First-principles data

compound; system; method; remark; monolayer thickness (from the uncoated surface's top atom to the molecules', not counting H) [Å]
unfunctionalized NiAl(110); ordered monolayer of the phosphonic acid C10H6F17O3P (R-PO(OH)2 → RPO3* + H2, R = 1H,1H,2H,2H-perfluorodecyl), 2.47 molecules per nm², 2 per cell; rev-vdW-DF2; this kind of calculation missed its lab check; 12.1